Computed values

[HISS] TiAu5 in P-62m: K0 = 159 GPa
[PET-OMat-S (machine-learned potential)] NbMo7 in I4/mmm: K0 = 238 GPa
[HSE06+D3(BJ)] KSnFI2 in P2_1/m: K0 = 18 GPa
[PET-OMat-S (machine-learned potential)] Cs2HgCl in Cmcm: K0 = 8 GPa
[EAM (force field)] WAg2Cu in P4/mmm: K0 = 146 GPa
[DFT-HSE06] Cs2SiCl5I in I4mm: K0 = 9 GPa
[DFT-PBEsol] Rb2SnZn2Te4 in C2/m: K0 = 23 GPa
[MACE-MPA-0 (machine-learned potential)] Cs4Cd2Se3S in Cm: K0 = 16 GPa
[DFT-PBEsol] NbRuCu in P63/mmc: K0 = 238 GPa
[DFT-PBEsol] HfCr2N in P4/nmm: K0 = 266 GPa
[MACE-MPA-0 (machine-learned potential)] Nb4AlSiC2 in P-6m2: K0 = 174 GPa
[MACE-MPA-0 (machine-learned potential)] Ca3Ag2Si in P4/mmm: K0 = 37 GPa